freestanding Hf0.5Zr0.5O2 membrane with (110) faces and 8 cation layers, derived from the monoclinic P21/c polymorph, hafnium planes alternating with zirconium planes, each surface having 1 oxygen atom(s) per 38 Å² cell replaced with 2 chlorine atoms apiece / r²SCAN+rVV10 (remark: not checked against measurements) / mean bond length of Cl bound to 1 cation (at the face with the higher vacuum level) 2.38 Å / mean Bader charge of Cl bound to 1 cation (at the face with the higher vacuum level) -0.65 e / avg. Cl bond length (Cl CN = 2, higher-E_vac side) 2.61 Å / average Bader charge of Cl bonded to 2 cations at the surface with the higher vacuum level -0.68 e / avg. O bond length (O CN = 3, higher-E_vac side) 2.09 Å / average Bader charge of O bonded to 3 cations at the surface with the higher vacuum level -1.29 e